When BiGaTi2S6 [No. 11] is calculated with r²SCAN, the calculated band gap with SOC is 0.00 eV.
We ran r²SCAN on Zr4Sn [Imma] and found that its calculated band gap with SOC is 0.00 eV.
We ran r2SCAN+rVV10 on Ca3PdSb3 [No. 12] and found that its calculated band gap with SOC is 0.00 eV.
We ran r²SCAN on La2YSn2 [P4/mbm] and found that its calculated band gap with SOC is 0.00 eV.
When HfCo6Si4 [P-6m2] is calculated with r²SCAN, the calculated band gap with SOC is 0.00 eV.
We ran r²SCAN on LaNiAu [No. 14] and found that its calculated band gap with SOC is 0.00 eV.
When Sc4CBi2 [No. 139] is calculated with r²SCAN, the calculated band gap with SOC is 0.00 eV.
When TlBa2F8 [No. 44] is calculated with r²SCAN, the calculated band gap with SOC is 0.00 eV.
When HfZrPdAg [No. 99] is calculated with r²SCAN, the calculated band gap with SOC is 0.00 eV.
When Pt3CuGa [No. 15] is calculated with r²SCAN, the calculated band gap with SOC is 0.00 eV.
When K4MgU3O12 [No. 229] is calculated with HSE06, the calculated band gap with SOC is 3.31 eV.
When PtAu2 [No. 164] is calculated with r²SCAN, the calculated band gap with SOC is 0.00 eV.
When Ba2FeSnO6 [Fm-3m] is calculated with r2SCAN+U, the calculated band gap with SOC is 0.00 eV.
When IrGe2 [No. 64] is calculated with r²SCAN, the calculated band gap with SOC is 0.00 eV.
We ran r²SCAN on Ca2AgAu3Al4 [No. 115] and found that its calculated band gap with SOC is 0.00 eV.
When Ti4Ni3Pt2 [C2/m] is calculated with r²SCAN, the calculated band gap with SOC is 0.00 eV.
We ran r²SCAN on Au4ZnAl [No. 15] and found that its calculated band gap with SOC is 0.00 eV.
When Pd6Sn2Ge [No. 189] is calculated with r²SCAN, the calculated band gap with SOC is 0.00 eV.
When SrGaIrO6 [No. 149] is calculated with r²SCAN, the calculated band gap with SOC is 0.00 eV.
We ran r²SCAN on La5Cu2Sb [No. 140] and found that its calculated band gap with SOC is 0.00 eV.
We ran r²SCAN on Rh3PdSn4 [No. 6] and found that its calculated band gap with SOC is 0.00 eV.
When K6BiF12 [No. 148] is calculated with r²SCAN, the calculated band gap with SOC is 0.00 eV.
We ran r²SCAN on Ag6InSb [Pmm2] and found that its calculated band gap with SOC is 0.00 eV.
When ordered In0.5Al0.5Se [No. 12] is calculated with HSE06, the calculated band gap with SOC is 0.00 eV.
We ran HSE06 on Ca2InBiAs [No. 11] and found that its calculated band gap with SOC is 0.00 eV.
When Ni2Pt8Ga [No. 12] is calculated with r²SCAN, the calculated band gap with SOC is 0.00 eV.
We ran r²SCAN on HfTi2SnC [P4/mmm] and found that its calculated band gap with SOC is 0.00 eV.
When Mg6RhIr2 [P-3m1] is calculated with r²SCAN, the calculated band gap with SOC is 0.00 eV.
We ran r²SCAN on LaYRhPt [No. 38] and found that its calculated band gap with SOC is 0.00 eV.
When W5Mo6Al [No. 71] is calculated with r²SCAN, the calculated band gap with SOC is 0.00 eV.
When TaNb2Zn [No. 99] is calculated with r²SCAN, the calculated band gap with SOC is 0.00 eV.
We ran r²SCAN on Cu4AuAl [C2/m] and found that its calculated band gap with SOC is 0.00 eV.